First-principles data

Compound  Symmetry  Method  Remark  Result
Gd1 N4 Nb1 Ti1  Cmc2_1  r²SCAN  -  maximum local magnetic moment 6.85 μB; volume magnetization μ0M 0.00 T; absolute value of the spin polarization at EF 0.0 %; energy by which FM order is favored over the best competing order 0.0 meV per magnetic atom
VFe3  P42/mnm  r²SCAN  -  maximum local magnetic moment 2.68 μB; volume magnetization μ0M 1.37 T; absolute value of the spin polarization at EF 5 %
CsFeCl4  I41/a  r²SCAN+rVV10  -  maximum local magnetic moment 3.79 μB; volume magnetization μ0M 0.00 T; energy by which FM order is favored over the best competing order -3 meV per magnetic atom
Mn2 Na3 O12 Sb3  P1  r²SCAN+U  -  maximum local magnetic moment 4.26 μB; volume magnetization μ0M 0.00 T; energy by which FM order is favored over the best competing order -3 meV per magnetic atom
Fe1 K1 O4 Th1  P4/nmm  r²SCAN+U  -  maximum local magnetic moment 3.62 μB; volume magnetization μ0M 0.00 T; energy by which FM order is favored over the best competing order -104.1 meV per magnetic atom
Co2 Mn1 V1  Fm-3m  GGA-PBE  -  maximum local magnetic moment 3.00 μB; volume magnetization μ0M 1.41 T; absolute value of the spin polarization at EF 72 %; energy by which FM order is favored over the best competing order 77 meV per magnetic atom
Ag1 Cr1 Te2  R3m  r²SCAN  -  maximum local magnetic moment 3.22 μB; volume magnetization μ0M 0.00 T; energy by which FM order is favored over the best competing order -5 meV per magnetic atom
Hg1 Pd1 V6  Pm-3  r²SCAN  -  maximum local magnetic moment 1.13 μB; volume magnetization μ0M 0.00 T; absolute value of the spin polarization at EF 0.0 %; energy by which FM order is favored over the best competing order -43 meV per magnetic atom
Ba2 Cr2 Cs1 F9  C2  r²SCAN+U  the magnetic order is undecided  maximum local magnetic moment 3.08 μB; volume magnetization μ0M 0.42 T; energy by which FM order is favored over the best competing order 0.0 meV per magnetic atom
CoIBr  Cc  r²SCAN+U  -  maximum local magnetic moment 2.57 μB; volume magnetization μ0M 0.00 T; energy by which FM order is favored over the best competing order -27 meV per magnetic atom
F2 Mn2 Mo2 O7  P2/m  r²SCAN+U  -  maximum local magnetic moment 4.14 μB; volume magnetization μ0M 0.00 T; energy by which FM order is favored over the best competing order -6 meV per magnetic atom
P1 S4 V1  C2/m  r²SCAN+rVV10  -  maximum local magnetic moment 1.64 μB; volume magnetization μ0M 0.00 T; energy by which FM order is favored over the best competing order -17 meV per magnetic atom
CaMn3C4  P-43m  r²SCAN  -  maximum local magnetic moment 2.44 μB; volume magnetization μ0M 0.81 T; absolute value of the spin polarization at EF 93 %; energy by which FM order is favored over the best competing order 97.3 meV per magnetic atom
Ni2 O9 Rb2 Se3  R3m  r²SCAN+U  -  maximum local magnetic moment 1.71 μB; volume magnetization μ0M 0.00 T; energy by which FM order is favored over the best competing order -6 meV per magnetic atom
Mn2 O6 Te1  P4_2/mnm  GGA-PBE  -  maximum local magnetic moment 2.52 μB; volume magnetization μ0M 0.00 T; energy by which FM order is favored over the best competing order -4 meV per magnetic atom
Co1 H6 O6 Si1  P1  r²SCAN+rVV10  -  maximum local magnetic moment 2.59 μB; volume magnetization μ0M 0.00 T